Compound, System, Functional, Remark, Isotropic ¹⁷⁷Hf hyperfine coupling a [MHz], Axial ¹⁷⁷Hf hyperfine coupling b (A∥ = a + 2b) [MHz]
ferroelectric orthorhombic hafnium dioxide, "complex of C replacing O and Sc replacing Hf, charge 0, spin 1/2, on the O site with 3 Hf at a mean 2.10 Å, about C1 symmetry, nucleus: Hf with 6 O at 2.08 to 2.31 Å and 1 C at 2.35 Å, 2.35 Å from the atom with the most spin", DD-PBE0 on HSE06 geometries, this charge is never the stable one; the electron may be partly the host's own; the isotropic part lacks core polarization, 98.9, 7.58